Simulation summary

| formula | symmetry | case | method | remark | result |
|---|---|---|---|---|---|
| TiSnPtS6 | R3, rhombohedral | isolated sheet, 3-layer-thick film | HSEsol | doubtful: the cells may differ in a second way, such as a distortion that only some of them made, so their differences needn't come from the stated change | ionization energy 7.05 eV |
| OsInO4 | P2_1/c, monoclinic | - | PBEsol | doubtful | reflectance at 589 nm 21.39 %; refractive index at 589 nm 2.683; extinction coefficient at 589 nm 0.296; refractive index at 193 nm 1.844; extinction coefficient at 193 nm 1.069 |
| barium carbide (BaC2) | C2/c, monoclinic | - | r²SCAN+D3(BJ)-ATM | - | calculated widest gap near the Fermi level 2.275 eV; calculated gap between filled and empty levels 2.275 eV |
| Cd4HgS4Se | Imm2, orthorhombic | (010) surface plane, thickness t = 8.3 Å | HISS | - | electron affinity 4.10 eV |
| BaCa3Pd | I4mm | (100) surface, 5.7 Å film | r2SCAN | - | work function 2.38 eV |
| Gd2Nb2PO7 | P1, triclinic | short dopant–dopant distance | r2SCAN | doubtful: it includes the strain energy of another functional's geometry | interaction energy of the pair (negative for attraction) -3.679 eV |
| Sc2Ru12P7 | P-6, hexagonal | Cl_P defect (7-fold site), substituted fraction x = 1/14 | r²SCAN+D3(BJ) | - | density of states within about 0.4 eV of the Fermi level 0.395 states/eV per atom |
| Ta2PdS6 | C2/m, monoclinic | - | r²SCAN+D3(BJ) | - | energy of formation -1.06 eV/atom |
| ScBiO3 | P2_1/c, monoclinic | (001) surface plane, thickness t = 3.8 Å | r2SCAN | - | calculated band gap 4.38 eV |
| Ti3Ta3Ge4 | C2 | neutral Ge-on-Ta antisite (6-fold site), 30-atom cell, from the pure elements | r2SCAN | - | defect formation energy 3.41 eV |
| WCoGe | P-62m, hexagonal | - | HSE12s | - | calculated band gap 0.00 eV |
| InGa4As4Sb | Imm2, orthorhombic | (100) surface plane, thickness t = 8.3 Å | HSE06 | - | ionization energy 5.12 eV |